Computed values

Compound, System, Theory, Remark, Result
trifluoroacetylacetone (enol) adsorbed on bare Cu(111), "non-dissociative adsorption, θ = 1.14 nm⁻²", rev-vdW-DF2, the same calculation in r2SCAN+rVV10 missed its lab check, binding energy to the surface (negative if bound) -0.54 eV
atomic H adsorbed on α-quartz SiO2(0001) with 9.7 geminal silanols per nm², coverage 0.70 per nm², RPBE-D3//r2SCAN+rVV10, the same calculation in r2SCAN+rVV10 missed its lab check, binding energy to the surface (negative if bound) -0.05 eV; adsorption energy using one-half the total energy of free H2 as the zero 2.24 eV
SiF4 adsorbed on Ir(111)-(2×2)-O with 0.25 ML O in fcc hollows, "non-dissociative adsorption, θ = 0.98 nm⁻²", rev-vdW-DF2, not checked against measurements, binding energy to the surface (negative if bound) -0.25 eV
"MoOCl4 adsorbed on hydroxylated anatase TiO2(001), with 4.7 terminal OH per nm²", "coverage 0.78 per nm², intact", RPBE-D3//r2SCAN+rVV10, not checked against measurements; the real surface's reconstruction is left out, binding energy to the surface (negative if bound) -1.03 eV
SiH3(NEt2) adsorbed on bare TiN(100), "non-dissociative adsorption, θ = 0.86 nm⁻²", rev-vdW-DF2, the same calculation in r2SCAN+rVV10 missed its lab check, binding energy to the surface (negative if bound) -1.57 eV
adsorbed WOBr3 on W(110), -, rev-vdW-DF2, "this method missed its lab check; a bond is so stretched that an adsorbate may be little more than its pieces; some starts fell apart, so it may be short-lived", "ΔE_ads (negative for stable adsorption) -5.34 eV; ΔE_form (ref. W(s), HBr(g), H2O(g), H2(g)) -5.77 eV"
"CO2 adsorbed on hydroxylated monoclinic HfO2(-111), with 2.3 terminal OH and 2.3 bridging OH per nm²", "coverage 0.76 per nm², intact", rev-vdW-DF2//r2SCAN+rVV10, "not checked against measurements; at best metastable, as a reacted form is lower in r2SCAN+rVV10", binding energy to the surface (negative if bound) -0.70 eV
"bis(N,N'-diisopropylacetamidinato)cobalt adsorbed on hydroxylated α-Al2O3(0001), with 15.3 bridging OH per nm²", "non-dissociative adsorption, θ = 0.73 nm⁻²", rev-vdW-DF2//r2SCAN+rVV10, not checked against measurements, binding energy to the surface (negative if bound) -1.07 eV
adsorbed SiF(CH3)3 on Mo(110), -, r2SCAN+rVV10//rev-vdW-DF2, the same calculation in rev-vdW-DF2 missed its lab check, ΔE_ads (negative for stable adsorption) -0.69 eV; ΔE_f [CH4(g)/SiH4(g)/HF(g)/H2(g) reference] -1.42 eV
"Hf(NEtMe)4 adsorbed on Si(100)-(2×1), with one OH and one H on each dimer, and every OH on the same side of the row", "non-dissociative adsorption, θ = 0.42 nm⁻²", r2SCAN+rVV10, "not checked against measurements; at best metastable, as a reacted form is lower in r2SCAN+rVV10", binding energy to the surface (negative if bound) -1.06 eV
Ru(EtCp)(dmpd) adsorbed on Ru(10-15), "dmpd: 2,4-dimethylpentadienyl", optB88-vdW//rev-vdW-DF2, the same calculation in rev-vdW-DF2 missed its lab check, "ΔE_ads (negative for stable adsorption) -4.17 eV; E_form (ref. Ru(s), CH4(g), H2(g)) 9.91 eV"
"atomic O adsorbed on bare θ-TaN(0001), ending in Ta", coverage 1.12 per nm², vdW-DF2, "the same calculation in r2SCAN+rVV10 missed its lab check; the surface is metastable, as it has a lower form", binding energy to the surface (negative if bound) -8.17 eV; adsorption energy using one-half the total energy of free O2 as the zero -5.48 eV
Al(CH3CH(CH2)CH3)3 adsorbed on Al-terminated θ-CuAl2(001), -, rev-vdW-DF2, "this method missed its lab check; some starts fell apart, so it may be short-lived", "ΔE_ads (negative for stable adsorption) -1.32 eV; E_form (ref. Al(s), CH4(g), H2(g)) 6.49 eV"
"GeH4 adsorbed on hydroxylated bixbyite Y2O3(111), with 3.1 bridging OH per nm²", "coverage 0.52 per nm², intact", r2SCAN+rVV10 in VASP, not checked against measurements, binding energy to the surface (negative if bound) -0.42 eV
SiH3N(CH3)2* on Si-terminated Mo3Si(110), -, RPBE//rev-vdW-DF2, the same calculation in rev-vdW-DF2 missed its lab check, ΔE_ads (negative for stable adsorption) -1.10 eV; ΔE_f [CH4(g)/NH3(g)/SiH4(g)/H2(g) reference] 1.03 eV
"EtOH adsorbed on 4H-SiC(0001), with one OH on each top Si atom", "non-dissociative adsorption, θ = 1.02 nm⁻²", rev-vdW-DF2//r2SCAN+rVV10, not checked against measurements; an idealized termination, binding energy to the surface (negative if bound) -0.53 eV
Hf(OMe)4 adsorbed on β-Si3N4(0001) with 6.0 F and 6.0 NH per nm², "non-dissociative adsorption, θ = 0.67 nm⁻²", r2SCAN+rVV10, "not checked against measurements; counts from the monomer, though the vapour can be largely dimers; at best metastable, as a reacted form is lower in r2SCAN+rVV10", binding energy to the surface (negative if bound) -0.90 eV
MoF6 on free-standing graphene, "non-dissociative adsorption, θ = 0.77 nm⁻²", RPBE-D3//r2SCAN+rVV10, not checked against measurements, binding energy to the surface (negative if bound) -0.58 eV
"Hf(MeCp)2Me(OMe) adsorbed on hydroxylated monoclinic ZrO2(-111), with 4.5 bridging OH per nm²", "non-dissociative adsorption, θ = 0.75 nm⁻²", rev-vdW-DF2//r2SCAN+rVV10, not checked against measurements, binding energy to the surface (negative if bound) -1.23 eV
CH3NCH2* on Co/Si-terminated CoSi(100), -, RPBE//rev-vdW-DF2, the same calculation in rev-vdW-DF2 missed its lab check, "ΔE_ads (negative for stable adsorption) -0.90 eV; ΔE_f (vs. CH4(g), NH3(g), H2(g)) 2.42 eV"